{"formula": "trigonal NbV2S6", "sg": "P-31m", "xc": "PBEsol+DMFT", "largest lasting moment of a d shell in the paramagnet [μB]": 0.751, "largest instantaneous moment of a d shell [μB]": 1.924, "mass enhancement of the quasiparticles": 1.607}
{"formula": "orthorhombic Hf4Ir3Cu", "sg": "Pmm2", "case": "Ni on the Cu site, 1 of 4 replaced", "xc": "r2SCAN", "density of states within about 0.4 eV of the Fermi level [states/eV per atom]": 0.566}
{"formula": "trigonal ZrNbAlC", "sg": "P-3m1", "case": "(10-10) surface, film 8.3 angstroms in thickness", "xc": "HSE06", "remark": "doubtful: it includes the strain energy of another functional's geometry", "surface energy [J/m²]": 2.62}
{"formula": "rhombohedral Ta5Ni8", "sg": "R-3m", "case": "(10-11) surface, film 4.1 angstroms in thickness", "xc": "r2SCAN", "surface energy [J/m²]": 2.61}
{"formula": "TbIr2Ge2", "case": "slab model of the (100) surface, thickness t ≈ 8 Å", "xc": "PBEsol", "lattice constant a [Å]": 4.171, "lattice constant b [Å]": 10.06, "mean distance to the nearest neighbour [Å]": 2.545, "height between the outermost atoms [Å]": 6.683}
{"formula": "orthorhombic MgCdSSe", "sg": "Pmn21", "xc": "r2SCAN+D3(BJ)", "formation energy [eV per atom]": -1.20}
{"formula": "triclinic SrCa2CuF8", "sg": "P-1", "case": "neutral interstitial H, 36-atom simulation cell, with respect to the elemental phases", "xc": "MS0", "remark": "doubtful: it includes the strain energy of another functional's geometry", "formation energy [eV]": 0.88}
{"formula": "hexagonal LaIrZn", "sg": "P-62m", "xc": "PBEsol", "density of states within about 0.4 eV of the Fermi level [states/eV per atom]": 0.498}
{"formula": "orthorhombic B4PAsSb2", "sg": "Pmm2", "xc": "r2SCAN0", "computed widest gap near the Fermi level [eV]": 1.664, "computed gap between filled and empty levels [eV]": 1.664}
{"formula": "Ti3In2", "case": "slab model of the (10-11) surface, approx. thickness: 8 Å, orientation: {411} (parent cubic basis)", "xc": "PBEsol", "density of states within about 0.2 eV of the Fermi level [states/eV per atom]": 1.290, "spin polarisation near the Fermi level [%]": -14.23, "largest spin moment on one atom [μB]": 0.794}
{"formula": "monoclinic CsRbHOCl", "sg": "Cm", "xc": "r2SCAN+D4", "formation energy [eV per atom]": -1.75}
{"formula": "tetragonal CaPd2Au4", "sg": "I4/mmm", "xc": "PBEsol", "elastic constant C33 [GPa]": 225.0, "elastic constant C44 [GPa]": 32.89, "Poisson's ratio (Hill average)": 0.365, "longitudinal speed of sound in a polycrystal [km/s]": 3.729, "transverse speed of sound in a polycrystal [km/s]": 1.720, "elastic Debye temperature [K]": 220.1}
{"formula": "hexagonal SrNiS3", "sg": "P63/mmc", "xc": "PET-MAD-S 1.6 (machine-learned potential)", "remark": "doubtful: the cell is unstable against strain in DFT", "elastic constant C11 [GPa]": 89.25, "elastic constant C12 [GPa]": 46.12, "elastic constant C13 [GPa]": 21.58, "elastic constant C33 [GPa]": 99.55, "elastic constant C44 [GPa]": -15.02}
{"formula": "Mg2SiO4", "sg": "Fd-3m", "xc": "PBEsol+D3(BJ)", "computed widest gap near the Fermi level [eV]": 5.005, "computed gap between filled and empty levels [eV]": 5.005, "lab value": "Mg2SiO4 (forsterite, Pnma): band gap = 7.8 eV"}
{"formula": "geikielite (MgTiO3)", "sg": "R-3", "case": "Fe substituting for Mg, 1 in 8", "xc": "PBEsol", "substitution energy [eV]": 4.15}
{"formula": "orthorhombic BaAl2S2Se2", "sg": "Cccm", "xc": "optB88-vdW", "hole mass (harmonic mean over directions) [m_e]": 0.808}